| crystal | space group | functional | bulk modulus B [GPa] |
|---|---|---|---|
| Sc5Sb4Se | Immm | r2SCAN+rVV10 | 75 |
| trigonal LaTiSbO6 | P312 | r²SCAN | 145 |
| triclinic Cu6As4S9 | P1 | r2SCAN+rVV10 | 69 |
| D019 Ti3In | P63/mmc | PBEsol | 118 |